When interstitial Cl diffusion in Ti2AlC [P6_3/mmc] (in the fastest direction, within the (001) plane, under 1 bar each of HCl and H2, as if the solution stayed dilute and no compound formed) is calculated with RPBE + harmonic transition-state theory on rescaled r²SCAN geometries and vibrations (remark: not checked against measurements; one saddle of the network is mostly a move of host atoms, with an assumed prefactor; a lower path may have been missed), the log10 permeability in atoms/(m·s) at 100 °C is -24.8, the log10 permeability in atoms/(m·s) at 400 °C is -5.9 and the log10 permeability in atoms/(m·s) at 800 °C is 3.0.
When interstitial B diffusion in ScAl [Pm-3m] (under 1 bar each of B2H6 and H2, as if the solution stayed dilute and no compound formed) is calculated with r²SCAN+rVV10 + harmonic transition-state theory on rescaled r²SCAN geometries and vibrations (remark: not checked against measurements; the whole cell distorts at a saddle, so it may depend much on the cell's size; beyond the dilute limit, so only a formal value), the log10 permeability in atoms/(m·s) at 400 °C is 16.1 and the log10 permeability in atoms/(m·s) at 800 °C is 20.5.
When interstitial P diffusion in tungsten disilicide [I4/mmm] (on the way P takes a site of Si and pushes that atom out, in the fastest direction, along [001], under 1 bar each of PH3 and H2, as if the solution stayed dilute and no compound formed) is calculated with r²SCAN+rVV10 + harmonic transition-state theory on rescaled r²SCAN geometries and vibrations (remark: not checked against measurements; reaching this path from the most stable site may cost more), the log10 permeability in atoms/(m·s) at 100 °C is -80.0, the log10 permeability in atoms/(m·s) at 400 °C is -33.8 and the log10 permeability in atoms/(m·s) at 800 °C is -12.2.
We ran r²SCAN + harmonic transition-state theory on rescaled RPBE geometries and vibrations on interstitial I diffusion in nickel [Fm-3m] (ferromagnetic, at rest I takes a site of Ni and pushes that atom out, under 1 bar each of HI and H2, as if the solution stayed dilute and no compound formed) (remark: not checked against measurements; the lowest interstitial has a host atom off its site, which may take a high barrier to reach; in the undisturbed crystal it would dissolve less, bind to vacancies more strongly and perhaps move faster; the small cell strains the interstitial, raising its energy; the small cell strains the saddle, raising its energy; this functional tends to overestimate metals' moments) and found that its log10 permeability in atoms/(m·s) at 100 °C is -101.3, its log10 permeability in atoms/(m·s) at 400 °C is -48.4 and its log10 permeability in atoms/(m·s) at 800 °C is -23.8.